With GLLB-SC, we obtain for B5P2AsBiSb (P1) a hole effective mass (harmonic mean over directions) of 0.312 m0.

With r2SCAN, we obtain for MgGa2Te2Se2 (C2) a hole effective mass (harmonic mean over directions) of 0.359 m0, an arithmetic mean of the Voigt and Reuss shear moduli of 18.85 GPa, a VRH-averaged elastic modulus E of 47.75 GPa, an ω_max(Γ) of the simulation cell of 267.6 cm-1, an enthalpy of mixing ΔH_mix from the I-4 end members MgGa2Te4 and MgGa2Se4 of 12.57 meV/atom and a Poisson's ratio (Voigt–Reuss–Hill average) of 0.267.

Calculations on Al4PAs2Sb (P-42m) with GAM yield a hole effective mass (harmonic mean over directions) of 0.236 m0, an arithmetic mean of the Voigt and Reuss shear moduli of 40.59 GPa, a VRH-averaged elastic modulus E of 99.58 GPa, a C11 of 99.62 GPa and a C12 of 41.04 GPa.

Calculations on Zn5S4Se (R3m) with LDA yield a hole effective mass (harmonic mean over directions) of 0.360 m0.

With r2SCAN, we obtain for RbNaZnO2 (C2/c) a hole effective mass (harmonic mean over directions) of 1.601 m0.

With SG4, we obtain for Sb2GeO5 (Cmc21) a hole effective mass (harmonic mean over directions) of 2.370 m0.

Calculations on MgCd2Hg2O5 (P1) with HSE06 yield a hole effective mass (harmonic mean over directions) of 0.520 m0.

With r2SCAN, we obtain for ScYN2 (Cmmm) a hole effective mass (harmonic mean over directions) of 0.377 m0.

Calculations on Nb2W2O11 (R-3m) with PBEsol yield a hole effective mass (harmonic mean over directions) of 2.359 m0.

With TASK, we obtain for Cd3SbCl3 (Pm) a hole effective mass (harmonic mean over directions) of 0.321 m0.

With SG4, we obtain for CsRb2KF4 (Imm2) (remark: doubtful) a hole effective mass (harmonic mean over directions) of 3.178 m0.

Calculations on Pb4O2F2IBr (Cmm2) with PBEsol yield a hole effective mass (harmonic mean over directions) of 1.278 m0, an arithmetic mean of the Voigt and Reuss shear moduli of 17.06 GPa, a VRH-averaged elastic modulus E of 44.25 GPa, an ω_max(Γ) of the simulation cell of 427.8 cm-1, an enthalpy of mixing ΔH_mix from the Cmme end members Pb2OFI and Pb2OFBr of 4.018 meV/atom and a Poisson's ratio (Voigt–Reuss–Hill average) of 0.297.

Calculations on Na2BeGeSe4 (I-4) with r2SCAN yield a hole effective mass (harmonic mean over directions) of 0.530 m0.

With r2SCAN, we obtain for MgZn2SSe2 (Cm) a hole effective mass (harmonic mean over directions) of 0.436 m0.

Calculations on Mg3PI3 (Pm) with PBEsol+D3(BJ) (remark: doubtful) yield a hole effective mass (harmonic mean over directions) of 0.622 m0.

With MGGAC, we obtain for MnZnS2 (P-4m2) a hole effective mass (harmonic mean over directions) of 1.821 m0 and a highest spin magnetic moment among all atomic sites of 4.298 Bohr magnetons.

Calculations on CaMgBiCl (R-3m) with r2SCAN+D4 yield a hole effective mass (harmonic mean over directions) of 0.332 m0.

With r2SCAN, we obtain for CsNaAuBi (Ama2) a hole effective mass (harmonic mean over directions) of 0.669 m0.

Calculations on SrBePH (P3m1) with PBEsol yield a hole effective mass (harmonic mean over directions) of 0.541 m0, an arithmetic mean of the Voigt and Reuss shear moduli of 57.21 GPa, a VRH-averaged elastic modulus E of 134.7 GPa, a C11 of 167.4 GPa and a C12 of 35.25 GPa.

With BLYP, we obtain for NaCl-type BaTe (under an applied pressure of 2 GPa) a hole effective mass (harmonic mean over directions) of 0.361 m0.

With PBEsol, we obtain for Li4CuPBrCl (Imm2) a hole effective mass (harmonic mean over directions) of 0.835 m0.

Calculations on Ge2HfO4 (P42/mbc) with PBEsol (remark: doubtful) yield a hole effective mass (harmonic mean over directions) of 1.411 m0.

Calculations on CsFeF6 (R-3m) with r2SCAN yield a hole effective mass (harmonic mean over directions) of 5.343 m0.

Calculations on LaCuSeTe (R-3m) with r2SCAN yield a hole effective mass (harmonic mean over directions) of 0.732 m0.

Calculations on NaLi2F3 (I4/mmm) with r2SCAN-L yield a hole effective mass (harmonic mean over directions) of 2.010 m0.

Calculations on LuScIn2N4 (R-3m) with PBEsol yield a hole effective mass (harmonic mean over directions) of 0.395 m0, an arithmetic mean of the Voigt and Reuss shear moduli of 103.2 GPa, a VRH-averaged elastic modulus E of 261.9 GPa, a C11 of 367.5 GPa and a C12 of 113.3 GPa.

With HSE06, we obtain for Tl2Cu6SeS3 (Cm) a hole effective mass (harmonic mean over directions) of 0.588 m0 and an enthalpy of mixing ΔH_mix from the C2/m end members TlCu3Se2 and TlCu3S2 of 4.443 meV/atom.

Calculations on NaGaGe (P63/mmc) with r2SCAN (remark: doubtful: two programs disagree under PBEsol) yield a hole effective mass (harmonic mean over directions) of 0.103 m0.

With r2SCAN, we obtain for PtHgF6 (R-3) (remark: doubtful: two programs disagree under PBEsol) a hole effective mass (harmonic mean over directions) of 3.060 m0.

With rVV10, we obtain for K3Ca2F7 (I4/mmm) (remark: doubtful) a hole effective mass (harmonic mean over directions) of 5.469 m0.

With r2SCAN, we obtain for Ge5Si (P21) a hole effective mass (harmonic mean over directions) of 0.292 m0, an arithmetic mean of the Voigt and Reuss shear moduli of 57.58 GPa, a VRH-averaged elastic modulus E of 134.2 GPa, a Poisson's ratio (Voigt–Reuss–Hill average) of 0.165 and a hardness (Vickers, empirical estimate) of 8.694 GPa.

With N12, we obtain for Be2Si2P3Bi (C2) a hole effective mass (harmonic mean over directions) of 0.319 m0, an arithmetic mean of the Voigt and Reuss shear moduli of 63.75 GPa, a VRH-averaged elastic modulus E of 154.9 GPa, a Poisson's ratio (Voigt–Reuss–Hill average) of 0.215 and a polycrystalline P-wave velocity of 6.372 km s⁻¹.